Crystal; Space group; System; Functional; Remark; Result
clean Rh(111) surface; -; "surface Rh atom (bonded to 9 Rh, and to Cl and Hf of the adsorbate; 0.1 Å above the adsorbate-free surface's top heavy atom; one of 2 alike) beside the adsorbed product of the step HfCl4 → HfCl3* + Cl*, θ = 1.01 nm⁻²"; r2SCAN ΔSCF on r2SCAN+rVV10 geometries; "its lab check passed, but had no case like this; the product may have lower forms"; "Rh 3d5/2 BE (vs. E_F, one-point calibration to experiment) 306.92 eV; Rh 3d5/2 core-level shift with respect to the substrate line -0.30 eV; Rh 3d5/2 initial-state shift vs. the substrate line -0.38 eV; relaxation contribution to the Rh 3d5/2 chemical shift with respect to the substrate peak 0.08 eV"
ionizing electron–RhH(CO) collision in the gas phase that yields the RhH cation, a neutral CO fragment and 2 free electrons; -; -; CCSD(T)//ωB97X-D3(BJ); "not checked against measurements; a large triples correction"; thermochemical threshold at 0 K 10.52 eV
clean Mo(110) surface; -; "reaction TaCl5 → TaCl4* + Cl* at a full inhibitor layer of (dimethylamino)trimethylsilane (bound by SiMe3(NMe2) → SiC5H14N* + ½ H2; 2.0 per nm²), less one molecule per cell,, supercell area 1.54 nm², p_gas = 10 Pa"; transition-state theory on rev-vdW-DF2//r2SCAN+rVV10; "not checked against measurements; with estimated vibrations"; log10 k_fwd (k_fwd in s⁻¹, adsorbed reactant) at 400 °C 12.7
an isolated pair of neutral Mn and W atoms; -; lowest electronic state found, relative to the separate atoms; scalar-relativistic LDA; not checked against measurements; "E_int at R = 0.3 Å 10157.4 eV; E_int at R = 0.35 Å 6742.9 eV; E_int at R = 0.4 Å 4565.4 eV; E_int at R = 0.45 Å 3171.6 eV; E_int at R = 0.5 Å 2264.9 eV; E_int at R = 0.6 Å 1219.7 eV"
Mn substituting for Ru at the Σ3 (112)[1-10] symmetric tilt grain boundary in CsCl-type RuAl; -; 1.15 solutes per nm² of boundary; r2SCAN; not checked against measurements; E_seg at the most stable site vs. the same site type in bulk RuAl (negative if bound) -0.29 eV
amorphous WO3 with 4.1 OH per nm² (a model of tungsten's native oxide) versus amorphous SiO2 with 4.1 OH per nm²; -; "initial uptake of MoCl5 after the inhibitor bis(dimethylamino)dimethylsilane (100 Pa; a full layer wherever it stays), precursor at 10 Pa"; transition-state theory on HSE06-D3(BJ)//r2SCAN+rVV10 (no better than guessing on published processes); "r2SCAN+rVV10 missed its lab check on sticking probabilities; first steps on ideal surfaces, not a film's selectivity; one patch of a glass that a learned potential made; the slab has a lower form; this approach missed its lab check on selectivity; uptake on oxidised W may be too high"; lg of the uptake rate on surface-oxidised W relative to that on SiO2, at 250 °C 8.6
organosilicate glass (SiCOH) with CH2 as a quarter of its bridges (modelled as Si32C16O48H32); -; reaction Si-O + H2O → Si-OH + H-O of one molecule with one Si-O bond, at one 1.62 Å bond picked for a low product, with the attacked Si bonded to 4 O, and the leaving O to 2 Si at an angle of 162° to the bond, in the product; r2SCAN+rVV10; the glass is a bond-switching model; "Bader charge on Si at the site of attack 3.26 e; Bader charge of the leaving oxygen -1.49 e; Bader charge on the O atom of the molecule -1.50 e; atoms-in-molecules (AIM) net charge of the transferred hydrogen 0.68 e"
anatase TiO2 with 1 Ge for Ti in 8 formula units; -; stress-free, space group P-42m; PBEsol; not checked against measurements; "ω_min of the optical phonons at Γ (24-atom cell, nonanalytic term excluded) 68 cm⁻¹; maximum zone-center optical frequency ω_max for the 24-atom cell excluding LO-TO splitting 815 cm⁻¹"
Zr3As2; Pnma, no. 62; crystal structure from r²SCAN, cell edges b, c, a in order of increasing length; PBEsol + Boltzmann transport with a constant mean free path; not checked against measurements; "relative resistivity change in a transverse magnetic field (orbital effect, averaged over three axes, B times mean free path of 100 T nm) 5.2 %; relative resistivity change in a transverse magnetic field (orbital effect, averaged over three axes, B times mean free path of 1000 T nm) 100 %; orbital LMR at B × MFP = 100 T nm (mean of three axes) 2.3 %; orbital LMR at B × MFP = 1000 T nm (mean of three axes) 31 %"
rhombohedral GeTe; -; Er at the Ge position, at chemical potentials of 0 eV (Er) and 0 eV (Ge) with respect to the elemental reference phases; r2SCAN+rVV10 with HSE06 band edges; "the guest's 4f shell is frozen; not checked against measurements"; "formation energy (charge +1, Fermi level at VBM) -3.26 eV; formation energy with the Fermi level at midgap -2.90 eV"
fcc Ir; Fm-3m; Mn on Ir's site; PBEsol; this method missed its lab check; one third of the trace of the isotropic elastic dipole tensor, Tr(P)/3 (positive if the defect expands the lattice) -5.6 eV
wurtzite Al0.75Sc0.25N with La on 16.7% of the cation sites; -; (0001) film at -2% biaxial strain, one quasi-random Al28Sc12La8N48 cell; LDA; not checked against measurements; "static dielectric constant perpendicular to c at fixed strain 13.65; static relative permittivity ε_r along c at constant strain 16.00"
zinc-blende silicon carbide; -; F on the C site (F_{C}), off-centre F configuration with q = +1, phonon–electron scattering omitted; r2SCAN + T-matrix and Boltzmann transport; "this method missed its lab check on dopants that give free carriers; the defect's scattering is probably a little low; may not be converged in the phonon mesh; its structure depends on the supercell's size"; "lattice heat conductivity for 1 × 10¹⁷ defects per cubic centimetre at 300 K 503 W/m-K; κ_lat(300 K) at a defect concentration of 1×10¹⁸ cm⁻³ 483 W/m-K; phononic thermal conductivity at 300 K with 1 × 10¹⁹ defects per cubic centimetre 386 W/m-K; phonon thermal conductivity at 300 K and a defect density of 1 × 10²⁰ cm⁻³ 211 W/m-K"
amorphous In-Ga-Zn oxide (In:Ga:Zn = 10:1:1); -; "O atom (of a hydroxyl; neighbours In at 2.12 Å (which has 6 O), In at 2.27 Å (5 O), In at 2.31 Å (6 O); H at 1.002 Å; 1.0 Å from the defect) at interstitial H (charge +1; as a hydroxyl; nearest metals In at 2.7 Å, In at 2.7 Å, In at 2.8 Å, In at 2.8 Å and In at 2.9 Å)"; r2SCAN; "not checked against measurements; a learned potential made the glass; without the cell's charged background, about 0.2 eV higher per unit of positive charge; with the core hole its sign may differ"; "initial-state chemical shift of the O 1s binding energy from its mean in the defect-free film 1.02 eV; defect-induced initial-state shift in the O 1s binding energy of the same atom 1.50 eV"
V_O with added N near the a-HfO2/a-InGa3Zn2O8 interface; -; 0.2 Å into the a-HfO2 from interface 1; TASK; "one site in one model; a metastable level in HSE06; includes a wider rearrangement of the stack; the same calculation in HSE06 missed its lab check"; trap energy E_T − E_V for the 0/-1 transition, with respect to the a-InGa3Zn2O8 valence band 1.41 eV
ordered inverse spinel zinc orthostannate; P4122, no. 91; Ge on the Zn site (Ge_{Zn}), lattice site of multiplicity 4 and Wyckoff letter a, bonded to 6 O, bond lengths averaging 2.13 Å; r2SCAN with HSE06 band edges; "a further charge may be stable; a lower state may be missing"; "most positive stable charge 2 e; lowest stable charge state q 0.00 e"
quartz (silica); P3221, no. 154; vacancy-B pair (V_{O}–B_{Si}), ground-state structure at each charge state q; r2SCAN; "the pair may not be bound; not checked against measurements"; "trap level E_t − E_v (0/-1) 4.47 eV; pressure coefficient of the (0/-1) charge transition level with respect to the valence band edge -82 meV/GPa; ∂(E_CBM − ε(0/-1))/∂P 175 meV/GPa"
first transition state in the aqueous cleavage of the Si-C bond of Si(OH)F2-CH2SiH3 (a cluster model of SiC or SiCO) by F⁻; -; "3 further explicit waters, etchant at 1 mol/L, associative path; at this point: Si-F forms"; ωB97M-V/SMD//B3LYP-D4; -; "bond order (Wiberg) of the Si–C linkage to the departing fragment 0.78; central Si atomic charge (IAO) 1.92 e; charge of the departing C atom in the intrinsic atomic orbital basis -1.14 e; Wiberg bond index of the forming Si–F bond 0.17"
m-ZrO2(-111), clean surface; -; reaction Zr* + NbCl5(g) → [1 Nb in Zr's place, with 1 Cl adsorbed]* + ZrCl4(g) at a top Zr atom (originally bonded to 6 O), 1.33 nm² surface cell; r2SCAN+rVV10; not checked against measurements; calculated reaction energy of the conversion reaction -1.17 eV
amorphous In-Ga-Zn-O (In:Ga:Zn = 2:1:3); -; "O atom (bonded to 2 In, 1 Ga and 1 Zn; 2.77 Å from the defect) at an O vacancy holding one H (charge +1; as H on metal; the missing O was bonded to 1 In, 1 Ga and 2 Zn; nearest metals Ga at 1.8 Å, Zn at 2.0 Å, Zn at 2.4 Å, In at 2.6 Å and Zn at 3.5 Å)"; LAK on r2SCAN geometries; "such values missed their lab check; a learned potential made the glass"; nuclear quadrupole coupling constant C_Q of ¹⁷O 2.45 MHz
shorted thin-film capacitor of wurtzite-structured Al0.67Sc0.33N(0001) with Ti-terminated TiN(111) as top and bottom electrodes; -; single-domain film of 10 cation layers, zigzag-chain ordering of the minority cation, abrupt interfaces, rocksalt TiN coherently strained to the film; r2SCAN+rVV10; "this method missed its lab check; the electrode is strained by up to 5.6%; includes any change in the interface's bonding"; "n-type SBH difference between polarization states (away from minus toward the electrode) -1.09 eV; n-type Schottky barrier shift for P away from the electrode relative to P toward it, rescaled to a thick ferroelectric layer -1.02 eV; effective charge-screening length l_eff -0.042 Å"
α-AlF3(01-12) carrying one AlF3 adspecies; -; "ligand transfer F* + SiCl4 → Cl* + SiFCl3, which hands Cl to the added Al atom (originally bonded to 5 F; already with 2 Cl in place of as many F), 1.92 nm² surface cell"; rev-vdW-DF2//r2SCAN+rVV10; "r2SCAN+rVV10 missed its lab check on barriers; a higher saddle may lie on the way; the barrier may be largely the molecule's release from another site"; "activation energy from the adsorbed state 0.74 eV; relative energy of the transition state, with the separated reactants as zero 0.23 eV"
amorphous Nb2O5; -; one Ne atom, at one cell's bottleneck, in a ring of 7 Nb and 7 O atoms, centred 1.89 Å from the nearest atom of the undisturbed glass, closest contact Ne to O 2.26 Å; PBE0-D3(BJ) on r2SCAN+rVV10 geometries; "not checked against measurements; a learned potential made the glass"; "E_a for permeation (highest transition state on the easiest route through the glass vs. the free gas) 1.31 eV; overall diffusion barrier along the optimal minimum-energy path (MEP) through the glass, referenced to the lowest-energy site 1.35 eV"
reaction dmap* → CH3N(CH2)CH2CH(CH3)O* + H* on Ni(111); -; dmap: 1-dimethylamino-2-propoxide; RPBE//rev-vdW-DF2; -; activation energy (E_a) relative to the adsorbed reactant state 1.08 eV